compound	space group	theory	remark	excess enthalpy over a mechanical mixture of P4/mmm VRu₂Ni and P4/mmm TiRu₂Ni [meV per atom]
orthorhombic Ni₂Ru₄TiV	Cmmm	vdW-DF2	doubtful: it includes the strain energy of another functional's geometry	-2.150